Computed values

Compound & System & Theory & Remark & Result \\
\hline
In2O3 with an amorphous structure & O atom (of a hydroxyl; neighbours In at 2.23 Å (which has 5 O), In at 2.31 Å (5 O), In at 2.38 Å (5 O); H at 0.980 Å; 0.98 Å from the defect) at interstitial H (charge +1; as a hydroxyl; nearest metals In at 2.6 Å, In at 2.7 Å, In at 2.8 Å, In at 2.9 Å and In at 2.9 Å), broadening = 1 eV, energy calibrated to expt. ZnO peak & r2SCAN with half a core hole & not checked against measurements; a learned potential made the glass & cross section at the 1st of 2 maxima in the O K-edge NEXAFS spectrum 0.75 Mb; O K-edge absorption cross section at the 2nd of 2 peaks 1.21 Mb \\
reduced-density amorphous InGaZnO4 (ρ = 4.75 g cm⁻³) & O atom (neighbours Zn at 1.85 Å (which has 3 O), Zn at 1.93 Å (4 O), In at 2.04 Å (4 O); 2.91 Å from the defect) at an O vacancy (charge 0; the missing O was bonded to 1 In and 1 Ga; nearest metals In at 1.6 Å, Ga at 1.6 Å, In at 3.2 Å, Zn at 3.6 Å and Ga at 3.8 Å), broadening = 1 eV, energy calibrated to expt. ZnO peak & LAK with a full core hole on r2SCAN geometries & not checked against measurements; a learned potential made the glass & cross section at the 1st of 3 maxima in the O K-edge NEXAFS spectrum 1.31 Mb; O K-edge absorption cross section at the 2nd of 3 peaks 0.60 Mb; O K-edge XAS peak height (absolute cross section, 3rd of 3 peaks) 0.45 Mb \\
amorphous In-Ga oxide (In:Ga = 1:1) & O atom (neighbours Ga at 2.00 Å (which has 6 O), Ga at 2.01 Å (5 O), In at 2.09 Å (4 O), In at 2.36 Å (6 O)), defect-free, quenched sample 6, 1 eV broadening, energy scale calibrated to ZnO's measured peak & LAK with a full core hole on r2SCAN geometries & not checked against measurements; a learned potential made the glass & cross section at the 1st of 3 maxima in the O K-edge NEXAFS spectrum 0.98 Mb; O K-edge absorption cross section at the 2nd of 3 peaks 0.95 Mb; O K-edge XAS peak height (absolute cross section, 3rd of 3 peaks) 0.48 Mb \\
amorphous mixed oxide of indium, gallium and zinc in the atomic proportions 1:3:6 & O atom (of a hydroxyl; neighbours Ga at 1.86 Å (which has 4 O), Zn at 1.97 Å (4 O); H at 1.018 Å; 1.02 Å from the defect) at interstitial H (charge +1; as a hydroxyl; nearest metals Ga at 2.2 Å, Zn at 2.3 Å, Zn at 2.3 Å, Zn at 2.7 Å and Zn at 2.8 Å), broadening = 1 eV, energy calibrated to expt. ZnO peak & r2SCAN with a full core hole & not checked against measurements; a learned potential made the glass; includes a lasting rearrangement of the glass & absorption cross-section at the only O K-edge peak 1.39 Mb \\
In-Ga-O in the amorphous phase (In:Ga at. ratio 2:1) & O atom (neighbours Ga at 1.84 Å (which has 4 O), In at 2.06 Å (5 O), In at 2.10 Å (6 O)), defect-free quenched model 8 in its rearranged, lower-energy state, convolved with a 1 eV broadening function, energy axis calibrated on the observed ZnO peak & LAK with a full core hole on r2SCAN geometries & not checked against measurements; a learned potential made the glass & cross section at the 1st of 2 maxima in the O K-edge NEXAFS spectrum 0.71 Mb; O K-edge absorption cross section at the 2nd of 2 peaks 1.11 Mb \\
In-Zn-O in the amorphous phase (In:Zn at. ratio 1:3) & O atom (of a hydroxyl; neighbours Zn at 2.04 Å (which has 4 O), Zn at 2.05 Å (4 O), In at 2.21 Å (6 O); H at 1.005 Å; 1.01 Å from the defect) at interstitial H (charge +1; as a hydroxyl; nearest metals Zn at 2.3 Å, Zn at 2.4 Å, In at 2.7 Å, Zn at 2.9 Å and Zn at 3.2 Å), broadening = 1 eV, energy calibrated to expt. ZnO peak & r2SCAN with a full core hole & not checked against measurements; a learned potential made the glass; includes a lasting rearrangement of the glass & cross section at the 1st of 3 maxima in the O K-edge NEXAFS spectrum 1.21 Mb; O K-edge absorption cross section at the 2nd of 3 peaks 1.10 Mb; O K-edge XAS peak height (absolute cross section, 3rd of 3 peaks) 0.42 Mb \\
In-Ga-O in the amorphous phase (In:Ga at. ratio 1:2) & O atom (neighbours Ga at 1.89 Å (which has 5 O), In at 2.06 Å (5 O), In at 2.13 Å (5 O)), quenched structure 5, no defects, broadening of 1 eV, energy axis shifted so the ZnO peak matches experiment & r2SCAN with a full core hole & not checked against measurements; a learned potential made the glass & cross section at the 1st of 3 maxima in the O K-edge NEXAFS spectrum 0.92 Mb; O K-edge absorption cross section at the 2nd of 3 peaks 1.08 Mb; O K-edge XAS peak height (absolute cross section, 3rd of 3 peaks) 0.71 Mb \\
amorphous mixed oxide of indium, gallium and zinc in the atomic proportions 1:4:1 & O atom (neighbours Ga at 1.86 Å (which has 4 O), Ga at 1.97 Å (5 O), In at 2.06 Å (5 O)), quenched structure 3, no defects, broadening of 1 eV, energy axis shifted so the ZnO peak matches experiment & r2SCAN with half a core hole & not checked against measurements; a learned potential made the glass & absorption cross-section at the only O K-edge peak 1.20 Mb \\
amorphous mixed oxide of indium, gallium and zinc in the atomic proportions 2:1:3 & O atom (neighbours Zn at 1.83 Å (which has 4 O), Zn at 1.87 Å (4 O), In at 2.08 Å (5 O)), quenched structure 7, no defects, broadening of 1 eV, energy axis shifted so the ZnO peak matches experiment & LAK with a full core hole on r2SCAN geometries & not checked against measurements; a learned potential made the glass & cross section at the 1st of 4 maxima in the O K-edge NEXAFS spectrum 0.84 Mb; O K-edge absorption cross section at the 2nd of 4 peaks 0.81 Mb; O K-edge XAS peak height (absolute cross section, 3rd of 4 peaks) 0.59 Mb; photoabsorption cross-section σ at O K-edge peak 4 of 4 0.45 Mb \\
In-Zn-O in the amorphous phase (In:Zn at. ratio 1:1) & O atom (neighbours Zn at 1.89 Å (which has 4 O), Zn at 1.96 Å (4 O), In at 2.11 Å (5 O)), quenched structure 7, no defects, broadening of 1 eV, energy axis shifted so the ZnO peak matches experiment & r2SCAN with a full core hole & not checked against measurements; a learned potential made the glass & cross section at the 1st of 4 maxima in the O K-edge NEXAFS spectrum 0.86 Mb; O K-edge absorption cross section at the 2nd of 4 peaks 0.70 Mb; O K-edge XAS peak height (absolute cross section, 3rd of 4 peaks) 0.45 Mb; photoabsorption cross-section σ at O K-edge peak 4 of 4 0.42 Mb \\
amorphous mixed oxide of indium, gallium and zinc in the atomic proportions 1:1:4 & O atom (neighbours Zn at 1.92 Å (which has 4 O), Zn at 2.04 Å (4 O), Ga at 2.08 Å (4 O), In at 2.12 Å (5 O); 2.49 Å from the defect) at an O vacancy (charge 0; the missing O was bonded to 2 Ga and 2 Zn; nearest metals Ga at 1.5 Å, Ga at 1.6 Å, Zn at 2.5 Å, Zn at 2.8 Å and Zn at 3.3 Å), broadening = 1 eV, energy calibrated to expt. ZnO peak & r2SCAN with a full core hole & not checked against measurements; a learned potential made the glass; includes a lasting rearrangement of the glass & cross section at the 1st of 3 maxima in the O K-edge NEXAFS spectrum 0.98 Mb; O K-edge absorption cross section at the 2nd of 3 peaks 0.87 Mb; O K-edge XAS peak height (absolute cross section, 3rd of 3 peaks) 0.67 Mb \\
In-Ga-O in the amorphous phase (In:Ga at. ratio 1:5) & O atom (neighbours Ga at 1.87 Å (which has 4 O), Ga at 1.94 Å (5 O), Ga at 1.96 Å (5 O)), quenched structure 7, no defects, broadening of 1 eV, energy axis shifted so the ZnO peak matches experiment & LAK with a full core hole on r2SCAN geometries & not checked against measurements; a learned potential made the glass & cross section at the 1st of 3 maxima in the O K-edge NEXAFS spectrum 1.12 Mb; O K-edge absorption cross section at the 2nd of 3 peaks 0.67 Mb; O K-edge XAS peak height (absolute cross section, 3rd of 3 peaks) 0.46 Mb \\
In-Zn-O in the amorphous phase (In:Zn at. ratio 1:5) & O atom (neighbours Zn at 1.97 Å (which has 5 O), Zn at 2.02 Å (4 O), Zn at 2.05 Å (4 O), Zn at 2.15 Å (5 O)), quenched structure 3, no defects, broadening of 1 eV, energy axis shifted so the ZnO peak matches experiment & r2SCAN with a full core hole & not checked against measurements; a learned potential made the glass & cross section at the 1st of 3 maxima in the O K-edge NEXAFS spectrum 1.04 Mb; O K-edge absorption cross section at the 2nd of 3 peaks 0.61 Mb; O K-edge XAS peak height (absolute cross section, 3rd of 3 peaks) 0.56 Mb \\
amorphous mixed oxide of indium, gallium and zinc in the atomic proportions 3:2:1 & O atom (of a hydroxyl; neighbours Ga at 1.90 Å (which has 4 O), Zn at 2.00 Å (5 O); H at 1.000 Å; 1.0 Å from the defect) at interstitial H (charge +1; as a hydroxyl; nearest metals Ga at 2.2 Å, Ga at 2.4 Å, Zn at 2.5 Å, In at 3.0 Å and In at 3.0 Å), broadening = 1 eV, energy calibrated to expt. ZnO peak & r2SCAN with half a core hole & not checked against measurements; a learned potential made the glass & cross section at the 1st of 2 maxima in the O K-edge NEXAFS spectrum 1.71 Mb; O K-edge absorption cross section at the 2nd of 2 peaks 0.50 Mb \\
amorphous In-Ga-Zn oxide (In:Ga:Zn = 5:1:3) & O atom (neighbours Zn at 1.97 Å (which has 4 O), In at 2.18 Å (5 O), In at 2.20 Å (6 O), In at 2.25 Å (6 O)), defect-free, quenched sample 5, 1 eV broadening, energy scale calibrated to ZnO's measured peak & LAK with a full core hole on r2SCAN geometries & not checked against measurements; a learned potential made the glass & cross section at the 1st of 3 maxima in the O K-edge NEXAFS spectrum 0.88 Mb; O K-edge absorption cross section at the 2nd of 3 peaks 0.85 Mb; O K-edge XAS peak height (absolute cross section, 3rd of 3 peaks) 0.86 Mb \\
In-Zn-O in the amorphous phase (In:Zn at. ratio 2:1) & O atom (neighbours In at 2.14 Å (which has 5 O), In at 2.17 Å (6 O), In at 2.19 Å (5 O), In at 2.25 Å (5 O); 2.91 Å from the defect) at an O vacancy (charge +2; the missing O was bonded to 2 In and 2 Zn; nearest metals Zn at 2.0 Å, In at 2.2 Å, Zn at 2.3 Å, In at 2.4 Å and In at 3.6 Å), broadening = 1 eV, energy calibrated to expt. ZnO peak & r2SCAN with half a core hole & not checked against measurements; a learned potential made the glass; includes a lasting rearrangement of the glass & cross section at the 1st of 3 maxima in the O K-edge NEXAFS spectrum 1.16 Mb; O K-edge absorption cross section at the 2nd of 3 peaks 0.83 Mb; O K-edge XAS peak height (absolute cross section, 3rd of 3 peaks) 0.76 Mb \\
Ga2O3 with an amorphous structure & O atom (neighbours Ga at 1.82 Å (which has 4 O), Ga at 1.93 Å (5 O), Ga at 1.95 Å (5 O)), quenched structure 8, no defects, broadening of 1 eV, energy axis shifted so the ZnO peak matches experiment & LAK with a full core hole on r2SCAN geometries & not checked against measurements; a learned potential made the glass & cross section at the 1st of 4 maxima in the O K-edge NEXAFS spectrum 1.13 Mb; O K-edge absorption cross section at the 2nd of 4 peaks 0.71 Mb; O K-edge XAS peak height (absolute cross section, 3rd of 4 peaks) 0.53 Mb; photoabsorption cross-section σ at O K-edge peak 4 of 4 0.37 Mb \\
Ga-Zn-O in the amorphous phase (Ga:Zn at. ratio 1:1) & O atom (of a hydroxyl; neighbours Ga at 1.88 Å (which has 5 O), Zn at 2.02 Å (4 O); H at 0.994 Å; 0.99 Å from the defect) at interstitial H (charge +1; as a hydroxyl; nearest metals Zn at 2.2 Å, Ga at 2.3 Å, Zn at 2.4 Å, Zn at 2.6 Å and Ga at 2.6 Å), broadening = 1 eV, energy calibrated to expt. ZnO peak & LAK with a full core hole on r2SCAN geometries & not checked against measurements; a learned potential made the glass & absorption cross-section at the only O K-edge peak 1.57 Mb \\
amorphous mixed oxide of indium, gallium and zinc in the atomic proportions 5:1:6 & O atom (neighbours Zn at 1.94 Å (which has 4 O), Zn at 1.94 Å (4 O), In at 2.14 Å (6 O); 3.61 Å from the defect) at an O vacancy (charge 0; the missing O was bonded to 1 In and 3 Zn; nearest metals In at 1.8 Å, Zn at 1.9 Å, Zn at 2.1 Å, Zn at 2.7 Å and Zn at 3.7 Å), broadening = 1 eV, energy calibrated to expt. ZnO peak & r2SCAN with half a core hole & not checked against measurements; a learned potential made the glass & cross section at the 1st of 4 maxima in the O K-edge NEXAFS spectrum 1.14 Mb; O K-edge absorption cross section at the 2nd of 4 peaks 0.94 Mb; O K-edge XAS peak height (absolute cross section, 3rd of 4 peaks) 0.50 Mb; photoabsorption cross-section σ at O K-edge peak 4 of 4 0.52 Mb \\
Ga-Zn-O in the amorphous phase (Ga:Zn at. ratio 2:1) & O atom (of a hydroxyl; neighbours Ga at 1.88 Å (which has 4 O), Ga at 1.88 Å (4 O); H at 1.015 Å; 1.01 Å from the defect) at interstitial H (charge +1; as a hydroxyl; nearest metals Ga at 2.4 Å, Ga at 2.6 Å, Zn at 2.6 Å, Ga at 2.6 Å and Zn at 3.2 Å), broadening = 1 eV, energy calibrated to expt. ZnO peak & LAK with a full core hole on r2SCAN geometries & not checked against measurements; a learned potential made the glass & absorption cross-section at the only O K-edge peak 1.61 Mb \\
amorphous In-Ga-Zn oxide (In:Ga:Zn = 2:1:1) & O atom (neighbours Ga at 1.86 Å (which has 5 O), Ga at 1.88 Å (5 O), Zn at 2.10 Å (4 O), In at 2.14 Å (6 O)), defect-free, quenched sample 8, 1 eV broadening, energy scale calibrated to ZnO's measured peak & r2SCAN with a full core hole & not checked against measurements; a learned potential made the glass & cross section at the 1st of 2 maxima in the O K-edge NEXAFS spectrum 0.84 Mb; O K-edge absorption cross section at the 2nd of 2 peaks 1.31 Mb \\
In-Zn-O in the amorphous phase (In:Zn at. ratio 1:2) & O atom (neighbours Zn at 1.92 Å (which has 3 O), Zn at 1.96 Å (4 O), Zn at 2.03 Å (4 O), Zn at 2.06 Å (5 O); 2.75 Å from the defect) at an O vacancy (charge +2; the missing O was bonded to 1 In and 3 Zn; nearest metals In at 2.3 Å, Zn at 2.4 Å, Zn at 2.5 Å, Zn at 2.7 Å and Zn at 3.3 Å), broadening = 1 eV, energy calibrated to expt. ZnO peak & LAK with a full core hole on r2SCAN geometries & not checked against measurements; a learned potential made the glass & cross section at the 1st of 2 maxima in the O K-edge NEXAFS spectrum 1.06 Mb; O K-edge absorption cross section at the 2nd of 2 peaks 0.56 Mb \\
amorphous mixed oxide of indium, gallium and zinc in the atomic proportions 2:2:1 & O atom (of a hydroxyl; neighbours Zn at 1.99 Å (which has 4 O), In at 2.12 Å (6 O), In at 2.55 Å (6 O); H at 0.985 Å; 0.98 Å from the defect) at interstitial H (charge +1; as a hydroxyl; nearest metals Zn at 2.5 Å, Zn at 2.7 Å, Ga at 2.8 Å, In at 2.8 Å and In at 2.9 Å), broadening = 1 eV, energy calibrated to expt. ZnO peak & LAK with a full core hole on r2SCAN geometries & not checked against measurements; a learned potential made the glass & absorption cross-section at the only O K-edge peak 1.32 Mb \\
amorphous mixed oxide of indium, gallium and zinc in the atomic proportions 10:1:1 & O atom (neighbours In at 2.12 Å (which has 6 O), In at 2.15 Å (6 O), In at 2.15 Å (6 O), In at 2.49 Å (6 O)), quenched structure 6, no defects, broadening of 1 eV, energy axis shifted so the ZnO peak matches experiment & r2SCAN with half a core hole & not checked against measurements; a learned potential made the glass & cross section at the 1st of 2 maxima in the O K-edge NEXAFS spectrum 0.94 Mb; O K-edge absorption cross section at the 2nd of 2 peaks 0.95 Mb \\
Ga-Zn-O in the amorphous phase (Ga:Zn at. ratio 5:1) & O atom (neighbours Ga at 1.85 Å (which has 4 O), Ga at 1.91 Å (5 O), Ga at 2.00 Å (5 O)), quenched structure 4, no defects, broadening of 1 eV, energy axis shifted so the ZnO peak matches experiment & r2SCAN with half a core hole & not checked against measurements; a learned potential made the glass & cross section at the 1st of 4 maxima in the O K-edge NEXAFS spectrum 1.07 Mb; O K-edge absorption cross section at the 2nd of 4 peaks 1.06 Mb; O K-edge XAS peak height (absolute cross section, 3rd of 4 peaks) 1.04 Mb; photoabsorption cross-section σ at O K-edge peak 4 of 4 0.89 Mb \\
amorphous mixed oxide of indium, gallium and zinc in the atomic proportions 2:3:1 & O atom (neighbours In at 2.08 Å (which has 6 O), In at 2.13 Å (5 O), In at 2.14 Å (6 O)), quenched structure 1, no defects, broadening of 1 eV, energy axis shifted so the ZnO peak matches experiment & r2SCAN with a full core hole & not checked against measurements; a learned potential made the glass & cross section at the 1st of 2 maxima in the O K-edge NEXAFS spectrum 0.96 Mb; O K-edge absorption cross section at the 2nd of 2 peaks 0.65 Mb \\
amorphous mixed oxide of indium, gallium and zinc in the atomic proportions 1:3:2 & O atom (neighbours Ga at 1.81 Å (which has 4 O), Ga at 1.82 Å (4 O)), quenched structure 5, no defects, broadening of 1 eV, energy axis shifted so the ZnO peak matches experiment & r2SCAN with half a core hole & not checked against measurements; a learned potential made the glass & cross section at the 1st of 3 maxima in the O K-edge NEXAFS spectrum 1.17 Mb; O K-edge absorption cross section at the 2nd of 3 peaks 0.52 Mb; O K-edge XAS peak height (absolute cross section, 3rd of 3 peaks) 0.46 Mb \\
amorphous In-Ga-Zn oxide (In:Ga:Zn = 1:1:2) & O atom (neighbours Zn at 1.86 Å (which has 3 O), Ga at 1.87 Å (4 O), Ga at 1.89 Å (4 O); 3.33 Å from the defect) at an O vacancy (charge +2; the missing O was bonded to 2 In and 1 Ga; nearest metals In at 2.3 Å, In at 2.3 Å, Ga at 3.2 Å, Ga at 3.3 Å and Ga at 3.3 Å), 1 eV broadening, energy scale calibrated to ZnO's measured peak & r2SCAN with half a core hole & not checked against measurements; a learned potential made the glass; includes a lasting rearrangement of the glass & cross section at the 1st of 3 maxima in the O K-edge NEXAFS spectrum 1.02 Mb; O K-edge absorption cross section at the 2nd of 3 peaks 1.00 Mb; O K-edge XAS peak height (absolute cross section, 3rd of 3 peaks) 0.59 Mb \\
amorphous In-Zn oxide (In:Zn = 5:1) & O atom (neighbours Zn at 1.95 Å (which has 5 O), Zn at 2.04 Å (5 O), In at 2.18 Å (5 O), In at 2.24 Å (6 O)), defect-free, quenched sample 5, rearranged to a lower form, 1 eV broadening, energy scale calibrated to ZnO's measured peak & r2SCAN with a full core hole & not checked against measurements; a learned potential made the glass & cross section at the 1st of 3 maxima in the O K-edge NEXAFS spectrum 1.29 Mb; O K-edge absorption cross section at the 2nd of 3 peaks 0.91 Mb; O K-edge XAS peak height (absolute cross section, 3rd of 3 peaks) 0.35 Mb \\
Ga-Zn-O in the amorphous phase (Ga:Zn at. ratio 1:2) & O atom (neighbours Ga at 1.81 Å (which has 4 O), Ga at 1.83 Å (4 O), Zn at 2.01 Å (4 O)), quenched structure 3, no defects, broadening of 1 eV, energy axis shifted so the ZnO peak matches experiment & r2SCAN with a full core hole & not checked against measurements; a learned potential made the glass & absorption cross-section at the only O K-edge peak 1.15 Mb \\